Calculated properties

According to r²SCAN+rVV10, B3-type AlN with Cr at 25% cation-site occupancy (cell and ions relaxed to zero stress, single Al36Cr12N48 SQS cell) (remark: an electronic state is unsure) has an Al effective coordination number of 4.0, a mean interatomic distance from Al to its bonded neighbors of 1.890 Å, a Cr effective coordination number of 4.0, a mean interatomic distance from Cr to its bonded neighbors of 1.946 Å, a N effective coordination number of 4.0 and a mean interatomic distance from N to its bonded neighbors of 1.902 Å. According to r²SCAN+rVV10, layered hexagonal (held flat) AlN with Mg on 16.7% of the cation sites and Hf on 16.7% of the cation sites (stress-free, one quasi-random Al32Mg8Hf8N48 cell) has an Al effective coordination number of 4.5, a mean interatomic distance from Al to its bonded neighbors of 1.965 Å, a Mg effective coordination number of 4.8, a mean interatomic distance from Mg to its bonded neighbors of 2.099 Å, a Hf effective coordination number of 4.8 and a mean interatomic distance from Hf to its bonded neighbors of 2.083 Å. At the r²SCAN+rVV10 level, Al0.83Sc0.17N in the NaCl (B1) structure containing 8.33% lutetium on the metal sites (cell and ions relaxed to zero stress, single Al36Sc8Lu4N48 SQS cell) shows an Al effective coordination number of 5.8, a mean interatomic distance from Al to its bonded neighbors of 2.063 Å, a Sc effective coordination number of 5.9, a mean interatomic distance from Sc to its bonded neighbors of 2.158 Å, a Lu effective coordination number of 5.9 and a mean interatomic distance from Lu to its bonded neighbors of 2.213 Å. According to r²SCAN+rVV10, monoclinic (P21/c) Hf0.5Zr0.5O2 where Al and Ga occupy 3.12% and 3.12% of the cation sites and compensating vacancies occupy 1.56% of the O sites (cell and ions relaxed to zero stress, single Hf15Zr15AlGaO63 SQS cell) has an Al effective coordination number of 5.6, a mean interatomic distance from Al to its bonded neighbors of 1.952 Å, a Hf effective coordination number of 6.6, a mean interatomic distance from Hf to its bonded neighbors of 2.123 Å, a Zr effective coordination number of 6.5 and a mean interatomic distance from Zr to its bonded neighbors of 2.129 Å. According to r²SCAN+rVV10, calcium and vanadium co-doped AlN, rocksalt phase, at 4.17% and 2.08% of the cation sites, respectively (cell and ions relaxed to zero stress, single Al45Ca2VN48 SQS cell) has an Al effective coordination number of 5.9, a mean interatomic distance from Al to its bonded neighbors of 2.027 Å, a V effective coordination number of 5.5, a mean interatomic distance from V to its bonded neighbors of 1.973 Å, a Ca effective coordination number of 6.0 and a mean interatomic distance from Ca to its bonded neighbors of 2.212 Å. According to r²SCAN+rVV10, planar-constrained hexagonal h-AlN doped with Si on 18.8% of cation sites and charge-balanced by 6.25% cation vacancies (cell and ions relaxed to zero stress, single Al36Si9N48 SQS cell) has an Al effective coordination number of 4.5, a mean interatomic distance from Al to its bonded neighbors of 1.926 Å, a Si effective coordination number of 4.0, a mean interatomic distance from Si to its bonded neighbors of 1.791 Å, a N effective coordination number of 4.1 and a mean interatomic distance from N to its bonded neighbors of 1.892 Å. At the r²SCAN+rVV10 level, layered hexagonal (held flat) Al0.75Sc0.25N with Y on 12.5% of the cation sites (stress-free, one quasi-random Al30Sc12Y6N48 cell) shows an Al effective coordination number of 4.4, a mean interatomic distance from Al to its bonded neighbors of 1.982 Å, an Y effective coordination number of 4.9, a mean interatomic distance from Y to its bonded neighbors of 2.233 Å, a Sc effective coordination number of 4.8 and a mean interatomic distance from Sc to its bonded neighbors of 2.125 Å. At the r²SCAN+rVV10 level, Al:Hf0.5Zr0.5O2 in the antipolar Pbca phase, 6.25 cation% Al, with compensating V_O on 1.56% of O sites (lattice-matched to the polar phase's (001) plane under 0% biaxial strain, own minimum-energy orientation, cation disorder from a single Hf15Zr15Al2O63 SQS) shows an Al effective coordination number of 4.9, a mean interatomic distance from Al to its bonded neighbors of 1.906 Å, a Hf effective coordination number of 6.8, a mean interatomic distance from Hf to its bonded neighbors of 2.130 Å, a Zr effective coordination number of 6.6 and a mean interatomic distance from Zr to its bonded neighbors of 2.140 Å. According to r²SCAN+rVV10, wurtzite Al0.75Sc0.25N with compensating vacancies on 4.17% of the cation sites and compensating vacancies on 4.17% of the N sites (stress-free, one quasi-random Al34Sc12N46 cell) has an Al effective coordination number of 3.9, a mean interatomic distance from Al to its bonded neighbors of 1.895 Å, a Sc effective coordination number of 4.0, a mean interatomic distance from Sc to its bonded neighbors of 2.079 Å, a N effective coordination number of 3.7 and a mean interatomic distance from N to its bonded neighbors of 1.926 Å. According to r²SCAN+rVV10, magnesium and molybdenum co-doped AlN, rocksalt phase, at 12.5% and 4.17% of the cation sites, respectively (cell and ions relaxed to zero stress, single Al40Mg6Mo2N48 SQS cell) has an Al effective coordination number of 5.9, a mean interatomic distance from Al to its bonded neighbors of 2.027 Å, a Mg effective coordination number of 5.9, a mean interatomic distance from Mg to its bonded neighbors of 2.114 Å, a Mo effective coordination number of 5.5 and a mean interatomic distance from Mo to its bonded neighbors of 1.993 Å. According to r²SCAN+rVV10, the tetragonal (P42/nmc) phase of HfO2 doped with Al on 6.25% of cation sites, with 1.56% of the O sites vacant for charge compensation (lattice-matched to the polar phase's (111) plane under 0% biaxial strain, own minimum-energy orientation, cation disorder from a single Hf30Al2O63 SQS) (remark: the tetragonal cell is distorted, and is tetragonal only on average) has an Al effective coordination number of 4.0, a mean interatomic distance from Al to its bonded neighbors of 1.797 Å, a Hf effective coordination number of 6.5, a mean interatomic distance from Hf to its bonded neighbors of 2.127 Å, an O effective coordination number of 3.1 and a mean interatomic distance from O to its bonded neighbors of 2.100 Å. At the r²SCAN+rVV10 level, wurtzite-type AlN with yttrium on 8.33% of the cation sites, filling adjoining basal planes sequentially (variable-cell relaxation to zero stress, Al44Y4N48 supercell) shows an Al effective coordination number of 4.0, a mean interatomic distance from Al to its bonded neighbors of 1.902 Å, an Y effective coordination number of 3.9, a mean interatomic distance from Y to its bonded neighbors of 2.154 Å, a N effective coordination number of 3.8 and a mean interatomic distance from N to its bonded neighbors of 1.909 Å. At the r²SCAN+rVV10 level, wurtzite-type AlN with boron substituted on 16.7% of the cation sites ((0001)-oriented film at -3% biaxial strain, single Al40B8N48 special quasirandom structure) shows an Al effective coordination number of 4.0, a mean interatomic distance from Al to its bonded neighbors of 1.850 Å, a B effective coordination number of 3.8, a mean interatomic distance from B to its bonded neighbors of 1.608 Å, a N effective coordination number of 3.6 and a mean interatomic distance from N to its bonded neighbors of 1.781 Å. According to r²SCAN+rVV10, Ruddlesden-Popper Sr2TiO4 with 2 Al for Ti and 1 O vacancy in 4 formula units (lowest arrangement found, stress-free, space group Cmmm) (remark: not checked against measurements) has an effective coordination number (ECoN) of Al of 4.8, a maximum displacement of aluminum atoms from their ideal sites of 0.17 Å, a ⟨Ti–X⟩ bond length of 1.944 Å, a shortest Ti bond length of 1.911 Å, an effective coordination number (ECoN) of Ti of 6 and a maximum displacement of titanium atoms from their ideal sites of 0.02 Å. According to r²SCAN+rVV10, anatase TiO2:Al,Li (1 Al replacing Ti, 1 interstitial Li, 8-formula-unit cell) (space group P222, fully optimized lattice, most stable atomic arrangement found) (remark: not checked against measurements) has an effective coordination number (ECoN) of Al of 6, a maximum displacement of aluminum atoms from their ideal sites of 0.00 Å, a maximum displacement of oxygen atoms from their ideal sites of 0.07 Å, a ⟨Li–X⟩ bond length of 1.880 Å, a shortest Li bond length of 1.880 Å and an effective coordination number (ECoN) of Li of 4. At the r²SCAN+rVV10 level, P42/nmc HfO2 containing 6.25 cation% Al, 3.12 cation% Ti and compensating vacancies on 1.56% of O sites (cell and ions relaxed to zero stress, single Hf29Al2TiO63 SQS cell) (remark: the tetragonal cell is distorted, and is tetragonal only on average) shows an Al effective coordination number of 4.1, a mean interatomic distance from Al to its bonded neighbors of 1.795 Å, a Hf effective coordination number of 6.6, a mean interatomic distance from Hf to its bonded neighbors of 2.129 Å, a Ti effective coordination number of 5.1 and a mean interatomic distance from Ti to its bonded neighbors of 1.922 Å.